DFT results

Q: What does r2SCAN give for AgWSbO₆ in P3̄1c?
A: The electron Frohlich coupling is 2.91, the electron polaron binding is 114 meV, the electron polaron mass is 1.3 m_e, the hole Frohlich coupling is 3.72, the hole polaron binding is 169 meV and the hole polaron mass is 4.2 m_e.

Q: What does r2SCAN give for Pb₂NbO₂(SeO₃)₂Cl in P2₁ (remark: signs depend on the cell's orientation)?
A: The second-harmonic coefficient (d22) is -1.33 pm/V, the second-harmonic coefficient (d23) is -0.96 pm/V, the second-harmonic coefficient (d14) is 0.24 pm/V and the second-harmonic coefficient (d16) is -0.19 pm/V.

Q: What does HSE06 give for KB₃SeO₇ in P2₁/c?
A: The electronic permittivity is 2.27, the refractive index is 1.51, the birefringence is 0.046, the reflectance below the gap is 0.041 and the electronic polarisability is 12.5 Å³ per formula unit.

Task: estimate the r2SCAN result for Ta3Ge in P42/n (at 300 K).
Answer: frequency below which heat is carried in 100 nm grains (50%) 63 cm-1 and frequency below which heat is carried in 100 nm grains (90%) 115 cm-1

Task: estimate the r2SCAN result for Sr₄AlTaO₈ in Cmmm (temperature: 600 K).
Answer: cubic forces at classical thermal displacements percent of harmonic 19, four phonon percent of heat carrying phonons scattering 15 and tunnelling percent of conductivity 20

Q: What does r2SCAN+rVV10 give for Ba3Si2As4 in C2/c (at 600 K)?
A: The frequency below which heat is carried in 100 nm grains (50%) is 42 cm-1 and the frequency below which heat is carried in 100 nm grains (90%) is 102 cm-1.

Q: What does r2SCAN+rVV10 and r2SCAN give for LaGaSe2 in Cm (remark: signs depend on the cell's orientation)?
A: The piezoelectric strain coefficient (d31) is -2.4 pC/N, the piezoelectric strain coefficient (d32) is -2.2 pC/N, the piezoelectric strain coefficient (d33) is 4.1 pC/N and the piezoelectric strain coefficient (d35) is -0.1 pC/N.

Q: What does r2SCAN and r2SCAN+rVV10 give for ordered ZnTe₀.₅Se₀.₅ in Cm (remark: signs depend on the cell's orientation)?
A: The Pockels coefficient (r51) is -1.24 pm/V, the Pockels coefficient (r21) is 1.18 pm/V, the Pockels coefficient (r62) is 1.18 pm/V and the Pockels coefficient (r13) is -1.15 pm/V.

Q: What does r2SCAN + SOC give for electron carriers in ZnNi(CN)₄ in P4₂/mcm?
A: The highest power factor over relaxation time (300 K) is 8.8 ×10¹⁰ W/(m K² s), the highest power factor over relaxation time (600 K) is 14 ×10¹⁰ W/(m K² s) and the highest power factor over relaxation time (900 K) is 14 ×10¹⁰ W/(m K² s).

Task: estimate the r2SCAN result for BaYAgS₃ in Cmcm (temperature: 300 K).
Answer: median speed (heat carriers along the best direction) 2.0 km/s and median lifetime (heat carriers along the best direction) 6.1 ps

Q: What does r2SCAN give for Ag2BeGeSe4 in I-4?
A: The strongest Raman line is 204 cm-1, the strongest Raman line percent of area is 46, the strongest Raman line efficiency is 14000 ×10⁻⁹ per cm per sr, the total Raman efficiency is 29000 ×10⁻⁹ per cm per sr and the mean electronic permittivity is 8.03.

Task: estimate the r2SCAN+U result for Tl₃Co(NO₂)₆ in Fm3̄.
Answer: highest polar longitudinal frequency 1431 cm-1

Task: estimate the r2SCAN+U result for NiTa₂Te₂O₁₀ in P1̄ (temperature: 600 K).
Answer: lattice thermal conductivity (a) 2.4 W/(m K), lattice thermal conductivity (b) 2.4 W/(m K) and lattice thermal conductivity (c) 2.8 W/(m K)

Task: estimate the r2SCAN result for B-type Lu₂O₃.
Answer: mean on site force constant (Lu) 258 N/m and mean on site force constant (O) 181 N/m

Task: estimate the r2SCAN result for MgTiIr₂ in Fm3̄m.
Answer: rms displacement along one axis at 298 K (Mg) 0.065 Å, rms displacement along one axis at 298 K (Ti) 0.058 Å and rms displacement along one axis at 298 K (Ir) 0.054 Å

Task: estimate the HSE06 + SOC result for mobile holes (h⁺) in HgSnSe in P3m1.
Answer: highest power factor over relaxation time (300 K) 5.9 ×10¹⁰ W/(m K² s), highest power factor over relaxation time (600 K) 16 ×10¹⁰ W/(m K² s) and highest power factor over relaxation time (900 K) 25 ×10¹⁰ W/(m K² s)

Task: estimate the r2SCAN result for ordered BeSnAs₁.₅P₀.₅ in C2.
Answer: mean on site force constant (Be) 120 N/m, mean on site force constant (Sn) 182 N/m, mean on site force constant (As) 165 N/m and mean on site force constant (P) 175 N/m

Task: estimate the HSE06 result for monazite-type LaAsO4 in P21/c.
Answer: electronic permittivity 3.40, refractive index 1.84, birefringence 0.055, reflectance below the gap 0.088 and electronic polarisability 8.86 Å³ per formula unit

Task: estimate the HSE06 + SOC result for mobile holes (h⁺) in Ga₂GeTe in I4̄2d.
Answer: highest power factor over relaxation time (with a coefficient of at least 100 microvolt per K, 300 K) 4.9 ×10¹⁰ W/(m K² s), highest power factor over relaxation time (with a coefficient of at least 100 microvolt per K, 600 K) 20 ×10¹⁰ W/(m K² s) and highest power factor over relaxation time (with a coefficient of at least 100 microvolt per K, 900 K) 45 ×10¹⁰ W/(m K² s)

Task: estimate the r2SCAN result for 6H-perovskite Ba₃ZnSb₂O₉.
Answer: rms displacement along one axis at 298 K (Ba) 0.088 Å, rms displacement along one axis at 298 K (Zn) 0.079 Å, rms displacement along one axis at 298 K (Sb) 0.063 Å and rms displacement along one axis at 298 K (O) 0.101 Å

Q: What does r2SCAN+rVV10 give for Mg₂CdTe₃ in Cc (remark: without LO-TO splitting)?
A: The highest zone-center phonon is 268 cm-1.

Task: estimate the r2SCAN result for ordered Sr₃.₅Ca₀.₅PtO₆ in R32 (temperature: 600 K).
Answer: frequency below which heat is carried (50%) 58 cm-1 and frequency below which heat is carried (90%) 137 cm-1

Task: estimate the r2SCAN + SOC result for electrons in MgHfO3 in R-3.
Answer: Seebeck coefficient at 900 K (doping 1e+18 per cm³) -845 μV/K, Seebeck coefficient at 900 K (doping 1e+19 per cm³) -647 μV/K, Seebeck coefficient at 900 K (doping 1e+20 per cm³) -448 μV/K and Seebeck coefficient at 900 K (doping 1e+21 per cm³) -248 μV/K

Q: What does r2SCAN+rVV10 give for InGeAsS in P3m1 (temperature: 600 K)?
A: The frequency below which heat is carried (50%) is 57 cm-1 and the frequency below which heat is carried (90%) is 107 cm-1.